DFT results

crystal; space group; system; functional; remark; Eb,n (classical, CC diagram, q = +2 before capture) [eV]
θ-Al2O3; C2/m; vacancy of O, on the O site with 3 Al neighbours at a mean 1.83 Å, net spin 0 μB at charge +2 and 1 μB at charge +1; HSE06 hybrid DFT; "one charge is never the lowest (negative U); one vibration describes it poorly; from an extrapolated curve; such barriers missed their lab check, and real ones can be far lower"; 0.28